Computed values

P on Si's site near the interface of nitrided SiO2 on the polar faces of 4H-SiC, d = 3.3 Å into 4H-SiC, interface 1, 4H-SiC (0001) (Si face)/nitrided SiO2 | HISS (remark: one site in one model; a metastable level in HSE06; the same calculation in HSE06 missed its lab check) | +1/0 trap level above the valence band edge of 4H-SiC 3.57 eV | 0/-1 trap level above the valence band edge of 4H-SiC 3.38 eV